Relaxed structures from a DFT study of Ni on In's site at the In core of the Lomer edge dislocation in InP (F-43m)

They can include metastable forms and reference structures, such as a clean host or a free molecule. Learned potentials proposed many of the starting structures, and made any amorphous part.

The defect in the dipole's cell (In279NiP280, net moment 1 μB), relaxed in r2SCAN:
560
Lattice="20.6708 -20.9767 -2.0937 20.6722 20.9767 2.0832 0 0 16.707" pbc="T T T"
In 20.709 -18.765 -0.008
P 22.868 -17.259 -0.007
P 18.735 -17.211 -0.006
In 21.265 -12.771 -0.005
In 25.401 -12.8 -0.007
In 17.211 -12.649 -0.004
In 13.131 -12.451 -0.003
P 23.349 -11.26 -0.006
P 27.556 -11.342 -0.007
P 19.283 -11.2 -0.004
P 11.021 -11.1 -0.004
P 15.233 -11.101 -0.004
In 8.934 -6.944 -0.008
In 13.104 -6.935 -0.008
In 17.189 -6.827 -0.001
In 21.202 -6.735 -0.004
In 25.358 -6.728 -0.005
In 29.584 -6.644 -0.007
In 33.808 -6.649 -0.01
P 11.017 -5.575 -0.03
P 6.93 -5.441 -0.003
P 15.105 -5.427 -0.001
P 19.123 -5.221 -0.002
P 23.235 -5.218 -0.003
P 27.415 -5.169 -0.005
P 35.979 -5.179 -0.012
P 31.696 -5.056 -0.008
In 9.646 -1.216 -0.041
In 12.384 -1.204 -0.042
In 5.722 -0.851 -0.01
In 1.57 -0.772 -0.005
In 16.332 -0.824 -0.015
In 20.481 -0.753 -0.006
In 24.686 -0.725 -0.004
In 38.704 -0.739 -0.013
In 28.962 -0.639 -0.005
In 34.421 -0.647 -0.011
P 9.091 -2.621 2.035
P 12.936 -2.611 2.032
P 20.242 -20.209 2.082
In 23.129 -15.783 2.082
In 19.006 -15.745 2.082
P 25.287 -14.312 2.081
P 21.114 -14.249 2.082
P 17.12 -14.083 2.084
In 19.296 -9.752 2.085
In 23.365 -9.756 2.083
In 27.551 -9.79 2.082
In 11.018 -9.701 2.086
In 15.221 -9.701 2.085
P 8.914 -8.337 2.085
P 13.121 -8.333 2.084
P 17.268 -8.251 2.085
P 25.451 -8.251 2.082
P 21.313 -8.216 2.084
P 29.623 -8.2 2.081
In 11.017 -4.204 2.064
In 7.035 -4.041 2.096
In 15.001 -4.008 2.088
In 18.898 -3.755 2.085
In 23.014 -3.729 2.085
In 27.26 -3.654 2.083
In 36.129 -3.665 2.076
In 31.691 -3.504 2.081
P 5.261 -2.277 2.087
P 16.786 -2.253 2.086
P 20.875 -2.207 2.087
P 25.043 -2.197 2.086
P 38.348 -2.209 2.076
P 29.361 -2.108 2.084
P 34.026 -2.115 2.078
In 8.53 2.015 2.073
In 13.527 2.021 2.072
In 4.222 2.185 2.081
In 17.838 2.202 2.08
In 22.014 2.226 2.086
In 37.287 2.25 2.077
In 26.097 2.261 2.087
In 29.917 2.762 2.08
In 33.471 2.759 2.08
P 11.025 3.226 2.08
P 6.477 3.607 2.089
P 15.577 3.613 2.087
P 19.86 3.735 2.086
P 23.984 3.78 2.093
P 27.811 4.075 2.083
P 35.58 4.07 2.079
P 31.697 4.473 2.08
In 8.95 8.021 2.085
In 13.107 8.02 2.083
In 17.326 8.172 2.081
In 21.457 8.193 2.089
In 25.502 8.322 2.084
In 29.58 8.525 2.081
P 11.026 9.615 2.085
P 15.167 9.633 2.082
P 19.374 9.711 2.078
P 23.432 9.772 2.084
P 27.479 9.872 2.082
In 25.519 14.13 2.083
In 17.366 14.229 2.079
In 21.513 14.221 2.079
P 19.483 15.747 2.08
P 23.59 15.743 2.08
In 20.708 -18.764 4.171
P 22.868 -17.259 4.17
P 18.734 -17.211 4.171
In 21.264 -12.772 4.171
In 25.401 -12.8 4.17
In 17.209 -12.65 4.172
In 13.128 -12.451 4.174
P 23.349 -11.261 4.17
P 27.556 -11.342 4.17
P 19.282 -11.2 4.172
P 11.018 -11.101 4.175
P 15.232 -11.103 4.173
In 8.934 -6.947 4.18
In 13.094 -6.937 4.174
In 17.188 -6.829 4.173
In 21.2 -6.736 4.172
In 25.356 -6.729 4.171
In 29.583 -6.644 4.17
In 33.807 -6.647 4.168
P 11.012 -5.563 4.176
P 6.918 -5.458 4.183
P 15.099 -5.431 4.172
P 19.12 -5.221 4.172
P 23.233 -5.219 4.172
P 27.413 -5.169 4.17
P 35.977 -5.175 4.164
P 31.694 -5.055 4.168
In 9.537 -1.375 4.175
In 12.502 -1.366 4.175
In 1.577 -0.771 4.175
In 5.73 -0.844 4.175
In 16.326 -0.819 4.178
In 20.474 -0.751 4.177
In 24.682 -0.723 4.175
In 38.707 -0.738 4.165
In 28.957 -0.636 4.172
In 34.421 -0.647 4.166
P 7.996 0.608 4.175
P 14.051 0.611 4.174
P 3.769 0.744 4.175
P 18.287 0.769 4.184
P 22.479 0.783 4.18
P 26.691 0.843 4.181
P 36.694 0.828 4.165
P 30.577 1.38 4.169
P 32.811 1.377 4.169
In 11.029 4.823 4.174
In 6.664 5.109 4.174
In 15.396 5.115 4.174
In 19.605 5.207 4.184
In 23.7 5.24 4.19
In 27.689 5.509 4.172
In 35.691 5.506 4.168
In 31.691 5.826 4.169
P 8.924 6.453 4.174
P 13.128 6.453 4.173
P 17.437 6.669 4.174
P 21.606 6.751 4.218
P 25.593 6.897 4.176
P 29.587 7.135 4.17
P 33.799 7.134 4.168
In 11.027 11.178 4.174
In 15.174 11.181 4.173
In 19.359 11.199 4.179
In 23.41 11.202 4.185
In 27.485 11.267 4.174
P 17.273 12.716 4.17
P 25.436 12.713 4.173
P 13.099 12.775 4.172
P 21.402 12.752 4.17
In 19.705 17.23 4.17
In 23.818 17.199 4.171
P 21.844 18.754 4.17
P 20.234 -20.209 6.259
In 23.128 -15.782 6.259
In 19.005 -15.744 6.259
P 25.287 -14.312 6.257
P 21.113 -14.249 6.259
P 17.119 -14.083 6.261
In 19.294 -9.752 6.26
In 23.364 -9.756 6.259
In 27.55 -9.79 6.258
In 11.01 -9.704 6.266
In 15.217 -9.701 6.262
P 8.902 -8.345 6.269
P 13.116 -8.335 6.264
P 17.265 -8.251 6.26
P 25.45 -8.251 6.259
P 21.311 -8.216 6.26
P 29.622 -8.2 6.258
In 11.016 -4.202 6.288
In 7.037 -4.035 6.261
In 14.996 -4.017 6.258
In 18.898 -3.759 6.262
In 23.014 -3.731 6.261
In 27.26 -3.655 6.259
In 36.128 -3.664 6.254
In 31.691 -3.504 6.256
P 9.092 -2.617 6.317
P 12.936 -2.611 6.318
P 5.259 -2.274 6.263
P 16.782 -2.265 6.261
P 20.875 -2.212 6.262
P 25.043 -2.2 6.261
P 38.347 -2.207 6.253
P 29.361 -2.109 6.258
P 34.025 -2.115 6.254
In 8.531 2.017 6.275
In 13.532 2.024 6.275
In 4.222 2.186 6.269
In 17.852 2.222 6.283
In 22.017 2.237 6.27
In 26.085 2.274 6.272
In 37.286 2.25 6.254
In 29.915 2.762 6.259
In 33.47 2.76 6.257
P 11.028 3.227 6.268
P 6.477 3.607 6.259
P 15.581 3.616 6.261
P 19.874 3.761 6.294
P 23.975 3.802 6.295
P 27.81 4.075 6.26
P 35.579 4.071 6.256
P 31.694 4.474 6.259
In 8.95 8.022 6.263
In 13.11 8.022 6.264
In 17.333 8.179 6.269
In 25.491 8.323 6.273
In 29.575 8.524 6.261
P 11.026 9.615 6.262
P 15.168 9.634 6.262
P 19.378 9.715 6.274
P 23.422 9.771 6.277
P 27.475 9.87 6.262
In 25.5 14.106 6.28
In 17.363 14.234 6.26
In 21.514 14.218 6.267
P 19.485 15.747 6.258
P 23.59 15.742 6.26
In 21.455 8.176 6.381
In 20.707 -18.764 8.348
P 22.864 -17.257 8.347
P 18.733 -17.21 8.348
In 21.262 -12.771 8.347
In 25.402 -12.8 8.346
In 17.204 -12.648 8.349
In 13.116 -12.449 8.35
P 23.349 -11.261 8.347
P 27.558 -11.342 8.346
P 19.279 -11.2 8.348
P 15.224 -11.103 8.35
In 17.187 -6.829 8.348
In 21.201 -6.737 8.349
In 25.357 -6.729 8.347
In 29.583 -6.644 8.346
In 33.806 -6.647 8.343
P 19.122 -5.224 8.349
P 23.235 -5.22 8.349
P 27.414 -5.169 8.347
P 35.974 -5.173 8.343
P 31.694 -5.055 8.345
In 24.686 -0.725 8.349
In 38.703 -0.738 8.342
In 28.961 -0.639 8.347
In 34.42 -0.647 8.344
P 26.699 0.837 8.349
P 36.691 0.828 8.342
P 30.579 1.379 8.346
P 32.812 1.377 8.345
In 35.689 5.506 8.345
In 31.688 5.828 8.347
P 29.581 7.132 8.347
P 33.797 7.135 8.345
P 17.268 12.723 8.347
P 21.399 12.745 8.348
P 13.097 12.776 8.349
In 19.703 17.231 8.347
In 23.816 17.202 8.349
P 21.842 18.756 8.346
P 10.996 -11.108 8.352
In 8.93 -6.945 8.358
In 13.1 -6.938 8.357
P 11.014 -5.578 8.378
P 6.923 -5.446 8.352
P 15.102 -5.43 8.35
In 9.649 -1.209 8.388
In 12.385 -1.201 8.389
In 1.568 -0.77 8.353
In 5.721 -0.846 8.358
In 16.328 -0.833 8.356
In 20.483 -0.755 8.353
P 7.933 0.624 8.355
P 14.11 0.623 8.354
P 3.756 0.74 8.353
P 18.295 0.746 8.352
P 22.488 0.775 8.351
In 11.034 4.826 8.359
In 6.665 5.107 8.35
In 15.409 5.12 8.352
In 19.662 5.271 8.39
In 23.639 5.295 8.386
In 27.679 5.509 8.351
P 8.926 6.453 8.352
P 13.135 6.454 8.351
P 17.449 6.672 8.354
P 25.587 6.892 8.357
In 23.37 11.137 8.427
In 11.027 11.178 8.351
In 15.175 11.185 8.353
In 19.348 11.196 8.385
In 27.469 11.262 8.358
P 25.398 12.677 8.366
P 21.612 6.879 8.598
P 20.234 -20.209 10.435
In 23.128 -15.781 10.435
In 19.006 -15.744 10.436
P 25.285 -14.309 10.435
P 21.113 -14.247 10.436
P 17.12 -14.082 10.437
In 19.295 -9.752 10.436
In 23.366 -9.757 10.435
In 27.551 -9.789 10.434
In 11.011 -9.702 10.437
In 15.22 -9.703 10.439
P 8.901 -8.348 10.443
P 13.119 -8.339 10.443
P 17.267 -8.251 10.436
P 25.452 -8.251 10.435
P 21.313 -8.217 10.437
P 29.624 -8.2 10.434
In 11.017 -4.14 10.446
In 7.048 -4.028 10.442
In 14.987 -4.011 10.441
In 18.902 -3.759 10.439
In 23.019 -3.732 10.438
In 27.262 -3.655 10.436
In 36.126 -3.664 10.432
In 31.691 -3.504 10.434
P 9.065 -2.594 10.446
P 12.965 -2.588 10.446
P 5.251 -2.282 10.441
P 16.79 -2.273 10.44
P 20.882 -2.216 10.439
P 25.047 -2.2 10.438
P 38.344 -2.208 10.431
P 29.363 -2.109 10.435
P 34.025 -2.115 10.433
In 8.513 2.019 10.445
In 13.548 2.025 10.444
In 4.216 2.185 10.442
In 17.847 2.2 10.44
In 22.024 2.23 10.439
In 37.287 2.25 10.431
In 26.094 2.261 10.438
In 29.918 2.761 10.434
In 33.472 2.758 10.434
P 11.027 3.219 10.44
P 6.465 3.615 10.44
P 15.591 3.619 10.437
P 19.867 3.721 10.437
P 23.994 3.78 10.44
P 27.813 4.071 10.436
P 35.58 4.071 10.433
P 31.698 4.472 10.434
In 8.956 8.022 10.44
In 13.13 8.026 10.438
In 17.409 8.215 10.428
In 25.392 8.334 10.44
In 29.54 8.525 10.435
P 11.036 9.613 10.438
P 15.197 9.632 10.435
P 19.53 9.644 10.405
P 23.198 9.583 10.435
P 27.421 9.85 10.437
In 25.513 14.12 10.433
In 17.359 14.236 10.434
In 21.511 14.218 10.433
P 19.482 15.749 10.434
P 23.589 15.742 10.434
Ni 21.366 8.213 10.483
P 21.651 6.834 12.312
In 23.376 11.136 12.445
In 20.707 -18.764 12.523
P 22.865 -17.258 12.524
P 18.733 -17.21 12.524
In 21.265 -12.77 12.525
In 25.402 -12.8 12.525
In 17.213 -12.651 12.526
In 13.13 -12.45 12.527
P 23.35 -11.26 12.525
P 27.557 -11.341 12.523
P 19.283 -11.198 12.526
P 11.02 -11.101 12.528
P 15.236 -11.105 12.527
In 8.935 -6.934 12.524
In 13.093 -6.925 12.525
In 17.189 -6.83 12.526
In 21.203 -6.737 12.526
In 25.359 -6.729 12.524
In 29.585 -6.645 12.522
In 33.809 -6.649 12.519
P 11.012 -5.556 12.525
P 6.91 -5.459 12.52
P 15.107 -5.435 12.527
P 19.124 -5.225 12.527
P 23.237 -5.22 12.526
P 27.416 -5.17 12.524
P 35.98 -5.18 12.517
P 31.696 -5.056 12.522
In 9.648 -1.228 12.527
In 12.387 -1.22 12.527
In 1.569 -0.771 12.528
In 5.722 -0.847 12.527
In 16.327 -0.833 12.528
In 20.484 -0.756 12.527
In 24.687 -0.725 12.527
In 38.703 -0.738 12.519
In 28.962 -0.64 12.525
In 34.421 -0.647 12.521
P 7.937 0.618 12.527
P 14.106 0.617 12.526
P 3.755 0.738 12.529
P 18.296 0.745 12.525
P 22.489 0.775 12.527
P 26.701 0.835 12.526
P 36.691 0.828 12.52
P 30.58 1.378 12.522
P 32.814 1.377 12.523
In 11.036 4.822 12.526
In 6.662 5.112 12.528
In 15.419 5.127 12.519
In 19.67 5.262 12.489
In 23.669 5.261 12.519
In 27.687 5.509 12.522
In 35.691 5.507 12.521
In 31.692 5.829 12.521
P 8.927 6.452 12.527
P 13.139 6.453 12.524
P 17.462 6.677 12.509
P 25.593 6.887 12.52
P 29.586 7.133 12.523
P 33.8 7.136 12.521
In 11.03 11.178 12.525
In 15.18 11.183 12.517
In 19.364 11.173 12.457
In 27.469 11.261 12.515
P 17.281 12.709 12.514
P 21.401 12.74 12.514
P 25.4 12.678 12.503
P 13.1 12.775 12.524
In 19.7 17.23 12.522
In 23.812 17.201 12.521
P 21.836 18.754 12.523
In 21.468 8.166 14.508
P 20.236 -20.21 14.611
In 23.128 -15.782 14.612
In 19.007 -15.745 14.613
P 25.287 -14.312 14.613
P 21.114 -14.248 14.613
P 17.121 -14.083 14.615
In 19.297 -9.751 14.616
In 23.366 -9.755 14.613
In 27.552 -9.789 14.612
In 11.019 -9.698 14.615
In 15.224 -9.701 14.613
P 8.912 -8.34 14.61
P 13.125 -8.334 14.611
P 25.452 -8.25 14.613
P 17.27 -8.249 14.617
P 21.314 -8.215 14.615
P 29.624 -8.2 14.611
In 11.017 -4.141 14.606
In 7.046 -4.035 14.605
In 14.987 -4.012 14.613
In 18.903 -3.758 14.614
In 23.018 -3.731 14.615
In 27.263 -3.655 14.613
In 36.129 -3.668 14.605
In 31.692 -3.505 14.61
P 9.062 -2.598 14.605
P 12.965 -2.589 14.607
P 5.251 -2.285 14.613
P 16.79 -2.274 14.614
P 20.882 -2.214 14.616
P 25.048 -2.2 14.615
P 38.345 -2.21 14.606
P 29.364 -2.109 14.613
P 34.027 -2.117 14.608
In 8.513 2.017 14.61
In 13.551 2.026 14.606
In 4.216 2.184 14.615
In 17.858 2.217 14.598
In 22.02 2.231 14.612
In 26.097 2.262 14.613
In 37.287 2.251 14.608
In 29.919 2.762 14.61
In 33.472 2.76 14.61
P 11.028 3.219 14.613
P 6.465 3.615 14.616
P 15.594 3.624 14.608
P 19.878 3.756 14.587
P 23.989 3.782 14.607
P 27.813 4.073 14.611
P 35.581 4.072 14.609
P 31.697 4.474 14.609
In 8.951 8.022 14.615
In 13.113 8.022 14.61
In 17.339 8.176 14.599
In 25.493 8.319 14.602
In 29.578 8.525 14.61
P 11.028 9.614 14.614
P 15.173 9.632 14.609
P 19.388 9.706 14.583
P 23.427 9.77 14.596
P 27.475 9.867 14.61
In 25.501 14.106 14.59
In 17.367 14.225 14.602
In 21.512 14.213 14.598
P 19.483 15.744 14.608
P 23.585 15.737 14.607
P 7.934 0.62 16.7
P 14.107 0.623 16.698
P 3.757 0.737 16.704
P 18.299 0.762 16.694
P 22.486 0.779 16.703
P 26.699 0.838 16.704
P 36.693 0.828 16.695
P 30.579 1.379 16.699
P 32.813 1.377 16.698
In 11.03 4.824 16.695
In 6.664 5.107 16.706
In 15.398 5.112 16.701
In 19.606 5.205 16.694
In 23.705 5.236 16.7
In 27.691 5.507 16.699
In 35.692 5.506 16.698
In 31.693 5.827 16.698
P 8.924 6.453 16.703
P 13.13 6.453 16.701
P 17.439 6.668 16.697
P 21.61 6.746 16.671
P 25.595 6.895 16.701
P 29.588 7.134 16.7
P 33.8 7.135 16.698
In 11.028 11.177 16.702
In 15.175 11.179 16.697
In 19.362 11.194 16.678
In 23.411 11.202 16.689
In 27.484 11.266 16.695
P 17.276 12.712 16.695
P 21.402 12.75 16.696
P 25.436 12.713 16.699
P 13.1 12.774 16.702
In 19.701 17.228 16.696
In 23.813 17.198 16.695
P 21.837 18.751 16.698
